Simulation summary

Q: What does LDA give for the (11-20) Sc2InAlN4 surface [R-3m] (6.3 Å thick film)?
A: The valence band maximum below the vacuum level is 4.27 eV.

Task: estimate the r²SCAN result for the (11-20) surface of In2PAs [R3m] (10.6 Å film).
Answer: valence band maximum below the vacuum level 5.24 eV

Q: What does r²SCAN+D3(BJ) give for a 2D form of AuCuO4F2 [C2] (layer count 2)?
A: The valence band maximum below the vacuum level is 7.30 eV.

Task: estimate the BLYP result for the (001) rock-salt YN surface (7.3 Å thick film).
Answer: valence band maximum below the vacuum level 2.55 eV

Task: estimate the HSE06@PBE result for the (11-20) surface of CdMgTe2 [P3m1] (6.9 Å film).
Answer: valence band maximum below the vacuum level 6.05 eV

Q: What does PBEsol give for the (11-20) surface of Ga2AlP2As [P3m1] (3.9 Å film)?
A: The valence band maximum below the vacuum level is 5.61 eV.

Q: What does HSE06 give for a 2D form of Pt3SeS5 (remark: doubtful)?
A: The valence band maximum below the vacuum level is 7.00 eV.

Q: What does r²SCAN give for the (100) ordered In0.6Al0.4P surface [I-4m2] (8.1 Å thick film)?
A: The valence band maximum below the vacuum level is 5.55 eV.

Task: estimate the PBEsol result for a 2D form of BN [P-6m2] (number of layers: 1).
Answer: valence band maximum below the vacuum level 6.00 eV

Q: What does HSE06@PBE give for the (110) surface of thortveitite-type In2Ge2O7 [C2/m] (5.3 Å film)?
A: The valence band maximum below the vacuum level is 8.83 eV.

Q: What does PBE+D4 give for the (11-20) ordered CdS0.5Se0.5 surface [R3m] (6.3 Å thick film)?
A: The valence band maximum below the vacuum level is 5.70 eV.

Q: What does HSE06 give for the (11-20) surface of InGaSb2 [P3m1] (4.4 Å film)?
A: The valence band maximum below the vacuum level is 5.45 eV.

Q: What does r²SCAN+rVV10 give for a 2D form of Bi2InSbTe6 [Pm] (number of layers: 1) (remark: doubtful)?
A: The valence band maximum below the vacuum level is 5.27 eV.

Q: What does PBE give for the (100) surface of CsVAs2Te7 [C2] (5.3 Å film)?
A: The valence band maximum below the vacuum level is 4.71 eV.

Q: What does PBEsol give for the (010) SnSi2N4 surface [P2_1/m] (4.6 Å thick film)?
A: The valence band maximum below the vacuum level is 5.78 eV.

Q: What does PBEsol give for the (111) surface of diamond cubic Si [Fd-3m] (18.8 Å film, hydrogen-capped)?
A: The valence band maximum below the vacuum level is 4.68 eV.

Q: What does PBEsol give for a slab cut parallel to the (110) plane of ZnSe (around 8 angstroms thick, outermost selenium swapped out for sulfur)?
A: The valence band maximum below the vacuum level is 5.85 eV.

Task: estimate the PBE result for the (110) AlAs surface (4.1 Å thick film).
Answer: valence band maximum below the vacuum level 5.62 eV
In the lab, AlAs (F-43m) shows an ionisation energy of 6 eV.

Q: What does PW91 give for the (100) In3As2Sb surface [I-4m2] (8.9 Å thick film)?
A: The valence band maximum below the vacuum level is 4.64 eV.

Task: estimate the r²SCAN result for the (100) MgHg3ZnTe5 surface [Imm2] (4.5 Å thick film).
Answer: valence band maximum below the vacuum level 5.38 eV

Q: What does PBE+D3 give for the (100) ordered GaP0.5As0.5 surface [C2/m] (13.1 Å thick film)?
A: The valence band maximum below the vacuum level is 4.51 eV.

Q: What does PBEsol give for a 2D form of 1T-HfSe2 [P-3m1] (number of layers: 1)?
A: The valence band maximum below the vacuum level is 5.58 eV.

Task: estimate the PBE result for the (111) cubic Li2S surface (9.9 Å thick film).
Answer: valence band maximum below the vacuum level 4.67 eV

Task: estimate the PBEsol result for the (100) surface of Si3C2Ge [Imm2] (6.4 Å film).
Answer: valence band maximum below the vacuum level 5.15 eV